DFT (r2SCAN) run on Nb₂Ti₃N₅ in No. 12, O dopant on a N site (O_N) (site 3 of 3), 1 in 15 (remark: doubtful: it includes the strain energy of another functional's geometry) finished: ΔE_sub = -1.67 eV
DFT (r2SCAN) run on orthorhombic MgSiN₂ (100) surface, 13.2 Å film finished: valence band maximum below the vacuum level = 4.98 eV
DFT-LDA run on Sn₂CuPt (101̄0) surface in No. 164, 3.5 Å film finished: E_vac − E_F = 4.57 eV
DFT (PBE) run on AlInGa6Sb8 in F-43m finished: enthalpy of formation = -0.15 eV/atom